{"compound": "NbMoB", "space_group": "Cmcm", "method": "r2SCAN", "E_form [eV atom⁻¹]": -0.56}
{"compound": "NaNi2IO6", "space_group": "R3, no. 146", "method": "r2SCAN+U", "E_form [eV atom⁻¹]": -1.05}
{"compound": "Hf4GaC2N", "space_group": "R-3m", "system": "no spin", "method": "r2SCAN", "E_form [eV atom⁻¹]": -1.21}
{"compound": "NiZnGa", "space_group": "P42/mmc, no. 131", "method": "r2SCAN", "E_form [eV atom⁻¹]": -0.29}
{"compound": "Sc3P2Te", "space_group": "Immm", "method": "r2SCAN", "E_form [eV atom⁻¹]": -1.57}
{"compound": "CaSc2Te3", "space_group": "P-3m1, no. 164", "method": "r2SCAN+rVV10", "E_form [eV atom⁻¹]": -1.49}
{"compound": "Nb9Co4Ge", "space_group": "I4/mcm, no. 140", "method": "r2SCAN", "E_form [eV atom⁻¹]": -0.15}
{"compound": "SrNb6O16", "space_group": "Cm, no. 8", "method": "r2SCANh", "E_form [eV atom⁻¹]": -2.98}